Calculated properties

We ran r2SCAN+rVV10 on SnO [Cmce] and found that its mh* along the heaviest direction is 4.93 m_e, its vertical energy spacing from the valence band edge to the next band below is 1.71 eV, its smallest splitting between the lowest and next conduction bands near the conduction band minimum is 0.78 eV, its smallest separation ΔE_min to the next band for near-edge hole states is 1.24 eV, its abs(Ec↑ − Ec↓) is 0.00 eV and its energy separation between the VBM and the opposite-spin valence band edge is 0.00 eV.